First-principles data

* C3Ge3Ta2Y4 [C2/c]: r²SCAN C 2p electron count per atom (filled states) 3.3, centroid of the occupied C 2p PDOS (EF = 0) -3.15 eV
* O8Sn3Zn2 [C2/m]: r²SCAN O 2p electron count per atom (filled states) 5.1, mean energy of the filled oxygen 2p states measured from the valence band edge -2.49 eV
* Mn2SiB2 [Cmmm]: r²SCAN Mn 3d electron count per atom (filled states) 5.9, centroid of the occupied Mn 3d PDOS (EF = 0) -2.93 eV, Si 3p electron count per atom (filled states) 2.8, centroid of the occupied Si 3p PDOS (EF = 0) -5.72 eV, B 2p electron count per atom (filled states) 2.7, centroid of the occupied B 2p PDOS (EF = 0) -6.18 eV
* In4HfTe4 [R-3]: r2SCAN+rVV10 In 5s electron count per atom (filled states) 1.7, mean energy of the filled indium 5s states measured from the valence band edge -3.93 eV, In 5p electron count per atom (filled states) 1.3, Hf 5d electron count per atom (filled states) 2.8, Te 5s electron count per atom (filled states) 1.7, mean energy of the filled tellurium 5s states measured from the valence band edge -11.24 eV
* SrVSi2O6 [C2/c]: r2SCAN+U V 3d electron count per atom (filled states) 3.5, mean energy of the filled vanadium 3d states measured from the valence band edge -0.86 eV, Si 3p electron count per atom (filled states) 0.9, mean energy of the filled silicon 3p states measured from the valence band edge -7.47 eV, O 2p electron count per atom (filled states) 5.2, mean energy of the filled oxygen 2p states measured from the valence band edge -5.72 eV
* Sr3ScZn4 [P4/mmm]: r²SCAN Sc 3d electron count per atom (filled states) 2.1, centroid of the occupied Sc 3d PDOS (EF = 0) -1.29 eV, Zn 3d electron count per atom (filled states) 10, centroid of the occupied Zn 3d PDOS (EF = 0) -7.23 eV
* CrTiVS4 [Cm]: r²SCAN S 3p electron count per atom (filled states) 4.7, mean energy of the filled sulfur 3p states measured from the valence band edge -4.32 eV
* MoO6Sr2Zn [P21/c]: r²SCAN Zn 3d electron count per atom (filled states) 9.9, mean energy of the filled zinc 3d states measured from the valence band edge -4.16 eV, Mo 4d electron count per atom (filled states) 3.4, mean energy of the filled molybdenum 4d states measured from the valence band edge -4.36 eV, O 2p electron count per atom (filled states) 5.1, mean energy of the filled oxygen 2p states measured from the valence band edge -2.23 eV
* Ba4SnTeBr2 [P2/m]: r2SCAN+rVV10 Te 5s electron count per atom (filled states) 1.9, centroid of the occupied Te 5s PDOS (EF = 0) -11.37 eV, Te 5p electron count per atom (filled states) 5.4, centroid of the occupied Te 5p PDOS (EF = 0) -3.10 eV, Br 4p electron count per atom (filled states) 5.8, centroid of the occupied Br 4p PDOS (EF = 0) -5.47 eV
* Cm2SiAt2 [P-3m1]: r2SCAN+rVV10 At 6p electron count per atom (filled states) 5.1, centroid of the occupied At 6p PDOS (EF = 0) -3.08 eV
* Cs3La3UTe8 [R-3m]: r2SCAN+rVV10 Cs 5p electron count per atom (filled states) 6.0, mean energy of the filled cesium 5p states measured from the valence band edge -8.64 eV, La 5d electron count per atom (filled states) 1.8, La 4f electron count per atom (filled states) 0.2, mean energy of the filled lanthanum 4f states measured from the valence band edge -1.09 eV, U 6d electron count per atom (filled states) 2.4
* MgHfNi2 [Fm-3m]: r²SCAN Hf 5d electron count per atom (filled states) 3.4, centroid of the occupied Hf 5d PDOS (EF = 0) -2.58 eV, Ni 3d electron count per atom (filled states) 8.9, centroid of the occupied Ni 3d PDOS (EF = 0) -2.11 eV
* As2CdF12O4S2 [Fdd2]: r²SCAN Cd 4d electron count per atom (filled states) 10, mean energy of the filled cadmium 4d states measured from the valence band edge -5.80 eV, As 4s electron count per atom (filled states) 0.6, mean energy of the filled arsenic 4s states measured from the valence band edge -9.39 eV, As 4p electron count per atom (filled states) 0.9, mean energy of the filled arsenic 4p states measured from the valence band edge -5.46 eV
* RhScY [P-62m]: r²SCAN Y 4d electron count per atom (filled states) 2.0, centroid of the occupied Y 4d PDOS (EF = 0) -1.94 eV, Sc 3d electron count per atom (filled states) 1.8, centroid of the occupied Sc 3d PDOS (EF = 0) -1.80 eV, Rh 4d electron count per atom (filled states) 8.4, centroid of the occupied Rh 4d PDOS (EF = 0) -2.62 eV
* Te6TiV2 [P-1]: r2SCAN+rVV10 Te 5p electron count per atom (filled states) 4.3, centroid of the occupied Te 5p PDOS (EF = 0) -2.70 eV
* LaYAuGa [F-43m]: r²SCAN La 5d electron count per atom (filled states) 2.3, centroid of the occupied La 5d PDOS (EF = 0) -2.51 eV, La 4f electron count per atom (filled states) 0.2, centroid of the occupied La 4f PDOS (EF = 0) -1.70 eV, Y 4d electron count per atom (filled states) 1.8, centroid of the occupied Y 4d PDOS (EF = 0) -2.36 eV
* Ti2PtZn [I4/mmm]: r²SCAN Ti 3d electron count per atom (filled states) 3.0, centroid of the occupied Ti 3d PDOS (EF = 0) -1.77 eV, Pt 5d electron count per atom (filled states) 9.0, centroid of the occupied Pt 5d PDOS (EF = 0) -3.96 eV, Zn 3d electron count per atom (filled states) 9.9, centroid of the occupied Zn 3d PDOS (EF = 0) -7.35 eV
* BiSbSeBr [R-3m]: r2SCAN+rVV10 Bi 6s electron count per atom (filled states) 2.0, mean energy of the filled bismuth 6s states measured from the valence band edge -11.23 eV, Bi 6p electron count per atom (filled states) 2.3, Sb 5s electron count per atom (filled states) 1.8, mean energy of the filled antimony 5s states measured from the valence band edge -8.38 eV, Sb 5p electron count per atom (filled states) 3.1
* Cl6LiNbRb [P-31c]: r2SCAN+rVV10 Rb 4p electron count per atom (filled states) 6.0, mean energy of the filled rubidium 4p states measured from the valence band edge -10.82 eV, Nb 4d electron count per atom (filled states) 3.5, Cl 3p electron count per atom (filled states) 5.5, mean energy of the filled chlorine 3p states measured from the valence band edge -3.81 eV
* CsCdInBr4 [P21/m]: r2SCAN+rVV10 In 5p electron count per atom (filled states) 0.9, Br 4p electron count per atom (filled states) 5.6, mean energy of the filled bromine 4p states measured from the valence band edge -2.18 eV
* GaIn12Mg6 [R-3]: r²SCAN In 5s electron count per atom (filled states) 1.4, centroid of the occupied In 5s PDOS (EF = 0) -4.91 eV, In 5p electron count per atom (filled states) 2.2, centroid of the occupied In 5p PDOS (EF = 0) -3.22 eV, Ga 4s electron count per atom (filled states) 1.5, centroid of the occupied Ga 4s PDOS (EF = 0) -5.73 eV
* elpasolite CrF6H8N2Na: r2SCAN+U Cr 3d electron count per atom (filled states) 3.9, mean energy of the filled chromium 3d states measured from the valence band edge -2.03 eV, N 2p electron count per atom (filled states) 4.2, mean energy of the filled nitrogen 2p states measured from the valence band edge -7.83 eV, H 1s electron count per atom (filled states) 0.4, mean energy of the filled hydrogen 1s states measured from the valence band edge -7.84 eV
* Ag2Bi2Ca [Cmcm]: r2SCAN+rVV10 Ag 4d electron count per atom (filled states) 9.9, centroid of the occupied Ag 4d PDOS (EF = 0) -4.74 eV, Bi 6s electron count per atom (filled states) 1.9, centroid of the occupied Bi 6s PDOS (EF = 0) -10.85 eV, Bi 6p electron count per atom (filled states) 3.8, centroid of the occupied Bi 6p PDOS (EF = 0) -2.39 eV
* Se8SnTa4 [P63/mmc]: r²SCAN Sn 5s electron count per atom (filled states) 1.9, centroid of the occupied Sn 5s PDOS (EF = 0) -6.19 eV, Sn 5p electron count per atom (filled states) 1.6, Ta 5d electron count per atom (filled states) 4.0, centroid of the occupied Ta 5d PDOS (EF = 0) -2.82 eV, Se 4p electron count per atom (filled states) 4.4